DFT results

When ordered GaSe$_{0.5}$S$_{0.5}$ (space group R3m, rhombohedral) (ε$_{biax}$ = +2% in the (0001) plane) is calculated with r²SCAN+D3(BJ), the m$_{h}$* (harmonic average over directions) is 0.373 m₀, the E(ε) − E(0) is 7.292 meV/atom and the mean in-plane stress (negative in compression) is 2.553 GPa.
When FePdNi (space group Ama2, orthorhombic) is calculated with PBEsol+DMFT, the max. long-lived d moment (PM state) is 2.666 μB and the largest instantaneous d-shell moment m$_{inst}$ is 2.843 μB.
We ran PBEsol+SOC on PdTe$_{5}$ (space group C2/m, monoclinic) (ε$_{biax}$ = -2% in the (001) plane) and found that its electronic density of states near the Fermi level (within about 0.2 eV) is 0.237 states/eV per atom.
We ran r²SCAN+D3(BJ) on NbSeSH (space group R3m, rhombohedral) (uniaxial [11$\bar{2}$0] strain of -4.5%) and found that its m$_{h}$* (harmonic average over directions) is 0.685 m₀, its E(ε) − E(0) is 23.00 meV/atom and its uniaxial stress σ (positive in tension) is -10.82 GPa.
When MgGa$_{2}$SnN$_{4}$ (space group Pmm2, orthorhombic) is calculated with PET-OMAD-S (machine-learned potential), the G$_{VRH}$ is 74.52 GPa, the Hill Young's modulus E$_{H}$ is 190.9 GPa, the Poisson's ratio ν$_{H}$ in the Hill approximation is 0.281, the polycrystalline longitudinal elastic wave velocity v$_{l}$ is 6.640 km/s, the S-wave velocity of the polycrystalline material is 3.666 km/s and the θ$_{D}$ from the mean sound velocity is 521.7 K.
We ran GW (G0W0 from r²SCAN) on Ti$_{4}$PtS$_{10}$ (space group C2/m, monoclinic) (same cell size and shape as Sn$_{4}$PtS$_{10}$) and found that its calculated bandgap energy is 1.31 eV.
When CoLa$_{2}$C$_{2}$ (space group I4/mmm, tetragonal) is calculated with PBEsol+SOC, the net spin moment is 0.10 μB per atom.
When ordered W$_{0.6}$Mo$_{0.4}$ (space group Fmmm, orthorhombic) (uniaxial [001] strain of +0.75%) is calculated with r2SCAN meta-GGA, the lattice parameter a is 3.158 Å, the b is 4.478 Å, the lattice parameter c is 22.50 Å, the mass density is 15.51 g/cm^3, the average nearest-neighbor distance is 2.740 Å and the shortest W–neighbor distance in the first coordination shell is 2.740 Å.
When YFeO$_{3}$ (space group R$\bar{3}$c, rhombohedral) is calculated with rSCAN (remark: doubtful: it includes the strain energy of another functional's geometry), the formation enthalpy is -2.72 eV/atom.
We ran HSE06+D3(BJ) on C6H4Br2O2S (space group Pc) (-2% biaxial strain in the (001) plane) and found that its calculated bandgap energy is 4.04 eV.
When V$_{12}$PbAs$_{3}$ (space group Fm$\bar{3}$, cubic) (same cell size and shape as V$_{12}$GeAs$_{3}$) is calculated with r2SCAN meta-GGA, the calculated bandgap energy is 0.00 eV.
When SnGe$_{2}$O$_{6}$ (space group P$\bar{3}$1m, trigonal) is calculated with TPSS (remark: doubtful), the m$_{h}$* (harmonic average over directions) is 2.034 m₀.
We ran GGA-PBEsol on Ga$_{4}$Al$_{3}$InAs$_{6}$Sb$_{2}$ (space group Cm, monoclinic) (uniaxial [100] strain of +1.2%) and found that its cell volume per atom is 25.1 Å³ per atom.
We ran GW (G0W0 from PBEsol) on fcc W and found that its calculated bandgap energy is 0.00 eV. In the lab, W (phase not stated) shows a band gap of 0 eV (a metal, no gap).
When ZrRhPdPt (space group Pmmm, orthorhombic) is calculated with r2SCAN meta-GGA, the electronic density of states near the Fermi level (within about 0.2 eV) is 0.735 states/eV per atom, the average band velocity magnitude at E$_{F}$ is 3.453 10⁵ m/s, the G$_{VRH}$ is 103.5 GPa, the Hill Young's modulus E$_{H}$ is 268.3 GPa, the Poisson's ratio ν$_{H}$ in the Hill approximation is 0.296 and the polycrystalline longitudinal elastic wave velocity v$_{l}$ is 5.243 km/s.
We ran GGA-PBEsol on Rh$_{2}$BiAsS$_{2}$ (space group P2$_{1}$, monoclinic) and found that its calculated minimum direct band gap is 0.864 eV.
We ran rSCAN on Cu$_{2}$HfSSe$_{2}$ (space group C2/m, monoclinic) and found that its cell volume per atom is 20.2 Å³ per atom.
We ran r2SCAN meta-GGA on Ni$_{4}$Al (space group I4/m, tetragonal) and found that its lattice parameter a is 5.528 Å, its lattice parameter c is 3.558 Å, its mass density is 7.995 g/cm^3 and its average nearest-neighbor distance is 2.441 Å.
When WCrNi$_{6}$ (space group Pmm2, orthorhombic) is calculated with HSE06 hybrid DFT (remark: doubtful: it includes the strain energy of another functional's geometry), the formation enthalpy is 0.11 eV/atom.
When Ca8Te3SeH8 (space group C2/m) (on the lattice of Sr8Te3SeH8) is calculated with AM05, the calculated bandgap energy is 1.18 eV.
We ran PET-OMat-S (machine-learned potential) on Ti$_{2}$RhNiAg$_{2}$Al$_{2}$ (space group F222, orthorhombic) and found that its G$_{VRH}$ is 23.03 GPa, its Hill Young's modulus E$_{H}$ is 64.74 GPa, its Γ-point frequency of the computational cell's topmost phonon branch is 321.5 cm^-1, its energy relative to the ordered P$\bar{4}$m2 structure is 78.85 meV/atom, its Poisson's ratio ν$_{H}$ in the Hill approximation is 0.406 and its polycrystalline longitudinal elastic wave velocity v$_{l}$ is 4.526 km/s.
When RbOsOBr$_{4}$ (space group C2/m, monoclinic) is calculated with r²SCAN+D3(BJ), the formation enthalpy is -1.06 eV/atom.
When YTiBr$_{6}$ (space group Fm$\bar{3}$m, cubic) is calculated with r2SCAN meta-GGA, the net spin moment is 0.12 μB per atom.
When CaV$_{2}$O$_{4}$ (space group Cmcm, orthorhombic) is calculated with r2SCAN meta-GGA (remark: not the ground state; doubtful), the electronic density of states near the Fermi level (within about 0.4 eV) is 0.476 states/eV per atom, the Poisson's ratio ν$_{H}$ in the Hill approximation is 0.264, the polycrystalline longitudinal elastic wave velocity v$_{l}$ is 8.824 km/s, the S-wave velocity of the polycrystalline material is 4.998 km/s and the θ$_{D}$ from the mean sound velocity is 766.9 K.
When Sc$_{2}$SiO (space group R$\bar{3}$m, rhombohedral) is calculated with GGA-PBEsol, the formation enthalpy is -1.81 eV/atom.
We ran MACE-MPA-0 (machine-learned potential) on Ir$_{3}$AlB (space group R$\bar{3}$m, rhombohedral) and found that its elastic constant C$_{44}$ is 63.42 GPa, its Poisson's ratio ν$_{H}$ in the Hill approximation is 0.314, its polycrystalline longitudinal elastic wave velocity v$_{l}$ is 4.926 km/s, its S-wave velocity of the polycrystalline material is 2.568 km/s and its θ$_{D}$ from the mean sound velocity is 356.2 K.
When Rb$_{3}$NiO$_{2}$ (space group P4$_{2}$/mnm, tetragonal) (ferromagnetic) is calculated with r2SCAN meta-GGA, the cell volume per atom is 24.1 Å³ per atom.
We ran r²SCAN+D3(BJ)-ATM on Cu$_{3}$AlGa$_{2}$Te$_{6}$ (space group P31m, trigonal) and found that its electronic density of states near the Fermi level (within about 0.4 eV) is 0.217 states/eV per atom.
We ran r2SCAN meta-GGA on In4GaB2P7 (space group Imm2) and found that its cell volume per atom is 20.3 Å³ per atom.
We ran GGA-PBEsol on Pb$_{5}$SnS$_{6}$ (space group P2/m, monoclinic) (at 4.5 GPa) and found that its cell volume per atom is 23.7 Å³ per atom.
When CaPb$_{4}$Se$_{5}$ (space group I4/m, tetragonal) (same cell size and shape as CaPb$_{4}$S$_{5}$) is calculated with r2SCAN meta-GGA, the optical transition energy (median) is 3.268 eV.
We ran DFT-LDA on Fe2TeS6 (space group P42/mnm) (at 5 GPa) and found that its net spin moment is 0.33 μB per atom.